Hf$_{0.5}$Zr$_{0.5}$O$_{2}$:Y (12.5 cat%) in the monoclinic P21/c phase with compensating V_O on 3.12% of sites, in-plane cell vectors of the polar phase's (001) plane scaled by +2% biaxial strain, own orientation of lowest energy, one special quasi-random Hf$_{14}$Zr$_{14}$Y$_{4}$O$_{62}$ cell / DFT-r2SCAN (remark: not checked against measurements) / calculated bandgap energy (counting any defect levels): 4.10 eV
a-TiO$_{2}$ (4.1 OH/nm²), reaction Si(nPr)(OMe)3 → Si(nPr)(OMe)2* + OMe* (Si(nPr)(OMe)3 = trimethoxy(propyl)silane), 1.46 nm² periodic slab, gas held at 10 Pa / transition-state theory on r2SCAN+rVV10 (remark: this method missed its lab check on sticking probabilities; one patch of a glass that a learned potential made) / log10 of the forward prefactor in s⁻¹ at 250 °C, with the adsorbed state as the initial state: 10.8 / log10(k/s⁻¹) from the adsorbed state at 250 °C: 8.7
neutral THF loss from gaseous BBr$_{3}$(thf) upon electron attachment to give BBr$_{3}$⁻, thf: tetrahydrofuran / B2GP-PLYP-D3(BJ)//ωB97X-D3(BJ) (remark: not checked against measurements) / thermochemical reaction threshold ΔE(0 K): 0.01 eV
interstitial proton bonded to nitrogen at a (21$\bar{3}$0)-oriented 180° domain wall of wurtzite AlN, stepped IDB* (a kink each 2½ cells), propagating through movement of those kinks, net defect charge +1, one defect in each 82 Å² of wall / r2SCAN+rVV10 (remark: not checked against measurements; the defect partly reverses its neighbours; uncorrected for its images' field, which can attract the wall) / ΔE‡ of the domain-wall step through the defect, easier direction: 0.775 eV / ΔE‡ of the domain-wall step through the defect, harder direction: 0.777 eV / E$_{a}$ for domain-wall motion past the defect (overall, easy direction): 1.599 eV / overall energy barrier for the domain wall to pass the defect, harder direction: 1.702 eV
e + Sb(CF$_{3}$)Cl$_{2}$ → CF$_{3}$ + SbCl$_{2}$+ + 2e (dissociative ionization, gas phase) / PBE0-D3(BJ)//ωB97X-D3(BJ) (remark: not checked against measurements) / thermochemical reaction threshold ΔE(0 K): 10.47 eV
surface reaction Cp(ads) → CHCHCHCHCH(ads) on Ni(111) / rev-vdW-DF2 (remark: this method missed its lab check) / E$_{TS}$ − E$_{IS}$, with the adsorbed reactant as initial state: 0.90 eV
gas-phase electron-impact dissociative ionization C$_{2}$HF$_{5}$ + e⁻ → F⁺ + CHF$_{2}$CF$_{2}$ + 2e⁻, parent molecule: pentafluoroethane / B2GP-PLYP-D3(BJ)//ωB97X-D3(BJ) (remark: this method's mean absolute error is over its lab check's limit) / thermochemical reaction threshold ΔE(0 K): 22.64 eV
gaseous ZrCl2Br2, name: dibromodichlorozirconium / ωB97M-V//ωB97X-D3(BJ) / weight of Zr-centered 4d orbitals in the relaxed anion's excess-electron orbital: 70 % / weight of Br-centered 4p orbitals in the relaxed anion's excess-electron orbital: 9 % / weight of Cl-centered 3p orbitals in the relaxed anion's excess-electron orbital: 7 % / weight of Zr-centered 5s orbitals in the relaxed anion's excess-electron orbital: 5 % / share of the attached electron's orbital in the relaxed anion not accounted for by the isolated atoms' occupied shells: 8 % / root-mean-square orbital radius r$_{rms}$ of the excess electron (relaxed anion): 1.7 Å
the gas-phase ion-pair formation e⁻ + Zn(OH)(hfac) → Zn(OH)⁺ + hfac⁻ + e⁻, hfac: hexafluoroacetylacetonato / r2SCAN-D4//ωB97X-D3(BJ) (remark: not checked against measurements) / thermochemical reaction threshold ΔE(0 K): 9.04 eV
AlCpCl2 adsorbed on Al/Ni-terminated NiAl(110) / rev-vdW-DF2 (remark: this method missed its lab check) / adsorption energy, with more negative values meaning stronger binding: -1.67 eV / formation energy referenced to solid Al and gas-phase CH$_{4}$, HCl and H$_{2}$: 1.99 eV
tungsten mononitride [Pm$\bar{3}$m, No. 221] / RPBE on rescaled r2SCAN geometries / E$_{form}$: -0.23 eV atom⁻¹ [experimental value: WN (phase not stated): formation enthalpy -24 kJ/mol, or -0.124 eV/atom]
gas-phase electron-impact dissociative ionization BF$_{3}$ + e⁻ → F⁺ + BF$_{2}$ + 2e⁻ / CCSD(T)//ωB97X-D3(BJ) (remark: not checked against measurements) / thermochemical reaction threshold ΔE(0 K): 24.65 eV
interfacial Th in the Ir(111)/SiO$_{2}$(0001) coincidence interface (crystalline SiO$_{2}$, α-quartz structure, O-terminated), minimum-energy site, areal solute density 1/0.83 nm⁻², commensurate 13:4 surface cells, θ = 13.9°, ε(SiO$_{2}$) = -0.4%, -0.4% / DFT-r2SCAN (remark: an idealized interface, with no sites tried inside the SiO2; the partner has distorted) / r$_{min}$(Th–O) measured from the solute: 2.30 Å / r$_{min}$(Th–Si) measured from the solute: 2.94 Å / r$_{min}$(Th–Ir) measured from the solute: 3.04 Å / Bader charge on the Th solute atom: 2.48 e / V$_{Voronoi}$ of the Th solute: 16.4 Å3
Al substituting for Cu at the asymmetric 37° grain boundary (-4 -3 5)/(-1 0 1) in θ-CuAl2, lowest arrangement found, 3.47 antisite atoms per nm² / DFT-r2SCAN (remark: not checked against measurements) / segregation energy averaged over the antisite atoms (from a substitutional site in bulk CuAl$_{2}$, negative = favourable): -0.47 eV
gaseous PHCl, name: chlorohydridophosphorus / CCSD(T)//ωB97X-D3(BJ) (remark: not checked against measurements) / vertical ionization potential: 9.16 eV / AIE: 9.05 eV / electron affinity at the fixed neutral geometry: 1.29 eV / EA_ad: 1.46 eV / vertical detachment energy (VDE) of the anion: 1.57 eV
diamond-cubic Ge [Fd-3m], interstitial Ni, neutral, 1e20 defects/cm³, 300 K, relaxation-time approximation / r2SCAN + T-matrix and Boltzmann transport (remark: this method missed its lab check; rough, as an atom is too loosely held to be harmonic) / frequency at which the cumulative κ$_{L}$ reaches 50% of its total: 1.1 THz / phonon mean free path at 50% cumulative thermal conductivity: 740 nm
zinc monoxide, Ca-for-Zn substitution / DD-RSH-CAM (remark: a charge may not be stable; a further charge may be stable) / highest stable charge q: 2 e / lower end of the stable charge-state range: 0.00 e
CuSr [P6$_{3}$/mmc, No. 194], r²SCAN geometry / LAK + Boltzmann transport with a constant relaxation time (remark: the same calculation in r2SCAN missed its lab check on Hall coefficients for a constant mean free path; without dispersion, so weakly bound layers or chains may lie too far apart) / ordinary Hall coefficient R$_{0}$ at 295 K in a weak field parallel to a (negative for electron-like carriers): -3.57 ×10⁻¹⁰ m³/C / low-field ordinary Hall coefficient R$_{H}$ at 295 K for B ∥ c: 3.57 ×10⁻¹⁰ m³/C / direction-averaged ordinary low-field Hall coefficient R$_{H}$ at 295 K (negative for electrons): -1.19 ×10⁻¹⁰ m³/C
CrB-type yttrium monosilicide, (111) single crystal, in-plane transport perpendicular to [1$\bar{1}$0], fully diffuse surface scattering (p = 0) / r2SCAN + a Boltzmann size-effect model (remark: not checked against measurements; its bulk resistivity comes from a calculation that missed its lab check) / ρ(295 K) of a square wire, w = h = 5 nm: 111 μΩ-cm / ρ(295 K) of a square wire, w = h = 10 nm: 75.9 μΩ-cm / ρ(295 K) of a square wire, w = h = 20 nm: 57.9 μΩ-cm
amorphous Ta2O5, one H2O molecule, at one cell's bottleneck, in a ring of 6 Ta and 6 O atoms, centred 0.98 Å from the nearest atom of the undisturbed glass, closest contact H to O 1.75 Å / transition-state theory on r2SCAN+rVV10 (remark: not checked against measurements; a learned potential made the glass; bonds of the glass change; may hold only below about 10^-4 Pa; for the intact gas, which may also react with the glass; a lower path may be missing; the top is approximate, as no saddle converged; uncertain by an order of magnitude or more; a real film may be far more permeable) / decimal logarithm of the permeability P (mol m⁻¹ s⁻¹ Pa⁻¹) of that simulation cell in the dilute-gas limit at 25 °C: -26.6
a 5-atom Pt cluster on bare cubic TaN(100), distorted, lowest form found, unreacted with the surface / r2SCAN+rVV10 (remark: this method missed its lab check; rests on an intact structure that is metastable against reacting with the surface; the slab's magnetism may be an artefact; a soft, vacancy-free slab, unlike the real crystal) / fragmentation energy, N → 3 + 2 atoms, both fragments adsorbed: 1.25 eV
a-Ga$_{2}$O$_{3}$:O_i, mean value over the sites / DFT-HSE06 (remark: a learned potential made the glass; not checked against measurements, and a related check on crystals missed) / E(0/−2) - E$_{VBM}$: 1.92 eV
CH$_{2}$NC* → CH$_{2}$* + CN* reaction on silicon-terminated IrSi(011) (axes b < a < c) / optB88-vdW//rev-vdW-DF2 (remark: not checked against measurements) / reaction energy relative to isolated adsorbed species, without coadsorbate interactions: 0.28 eV
gaseous OtBu, name: tert-butoxyl radical / ωB97M-V without VV10//ωB97X-D3(BJ) / dipole moment: 2.11 D
chd adsorbed on Si-terminated Mo5Si3(110), chd: 1,3-cyclohexadiene / r2SCAN+rVV10//rev-vdW-DF2 (remark: the same calculation in rev-vdW-DF2 missed its lab check) / adsorption energy, with more negative values meaning stronger binding: -2.03 eV / E$_{form}$ using CH$_{4}$ gas and H$_{2}$ gas as references: 5.37 eV
Al$_{2}$O$_{3}$ on In$_{0.5}$Ga$_{0.5}$As(001) (cation-term.), Ga atom (bonded to 4 As at 2.47 to 2.48 Å; 9.3 Å into the In0.5Ga0.5As from the interface) in a stack / DFT-HSE06 (remark: one small model of the interface; the alloy is an ordered stand-in) / IAO partial charge on Ga in the ground state: 0.10 e
intermediate in the gas-phase exchange of ligands between BF3 and AlCl3 to give BClF2 and AlCl2F, spin singlet, original and newly formed bonds coexisting / PBE0-D3(BJ)//ωB97X-D3(BJ) (remark: not checked against measurements) / relative enthalpy ΔH at 298 K (isolated reactants taken as zero): -37.7 kJ mol⁻¹
180° domain wall of (010) orientation in Hf$_{0.5}$Zr$_{0.5}$O$_{2}$ in its polar orthorhombic Pca2_1 structure, with the tetragonal pattern reversed and the polar layers in register, which is locally Pbca, cations ordered in planes that alternate along a / DFT-PBEsol (remark: not checked against measurements) / domain wall formation energy (DWE): -24 mJ/m² / barrier for the whole wall to move one step with oxygen crossing the cation plane: 208.4 mJ/m² / ΔP across the domain wall (oxygen crossing the cation plane): 133.9 μC/cm²
three-coordinated Si defect (2 × Si, 1 × O neighbors) near the interface of Si(001) with a SiO$_{2}$/HfO$_{2}$ stack, SiO$_{2}$ next to the Si, 0.6 Å into the Si from interface 1, the upper (001) face of Si against SiO2, total charge 0, reaction: Si-H + H2O → Si-OH + H2 / RPBE (remark: one path at one site in one model; not checked against measurements) / forward activation energy: 3.10 eV
a free-standing (001) film of 6 cation layers cut from polar orthorhombic (Pca21) HfO2, polar axis c, with 1 × (O replaced by N on the positive face and H⁺ added on the negative face) per 26 Å² cell / r2SCAN+rVV10 (remark: not checked against measurements) / specific surface energy (mean of both faces, relative to the crystal and free NH3 and H2O at 0 K): 2.78 J/m² / excess energy over the bulk monoclinic (P21/c) polymorph and free NH$_{3}$ and H$_{2}$O molecules at 0 K: 802.2 meV per cation / energy of the parent bulk crystal relative to the bulk monoclinic (P21/c) phase: 44.8 meV per cation
otherwise clean silicon (001) surface with (2×1) terraces separated by rebonded SB steps, reaction H* + H* → H2(g) (recombinative desorption) at the two atoms of the upper terrace's last dimer (Si-H and Ge-H), 4.73 nm² simulation cell / transition-state theory on RPBE//r2SCAN+rVV10 (remark: r2SCAN+rVV10 missed its lab check on barriers; the steps were kept buckled, though a level form with spins is lower in some methods) / log10 of k in 1/s for the activated step at a temperature of 400 °C: -0.6 / log10 of k in 1/s for the activated step at a temperature of 600 °C: 2.6 / log10 of k in 1/s for the activated step at a temperature of 800 °C: 4.7 / log10 of k in 1/s for the activated step at a temperature of 1000 °C: 6.1
cubic Y2O3 [Ia-3], N on O's site next to interstitial H, in its lowest form at each charge / DFT-r2SCAN (remark: the pair may not be bound; not checked against measurements) / E(0/−2) - E$_{VBM}$: 3.71 eV / rate of change with pressure of E$_{T}$ − E$_{V}$ for the (0/-2) level: 14 meV/GPa / pressure coefficient of E$_{C}$ − ε(0/-2): 13 meV/GPa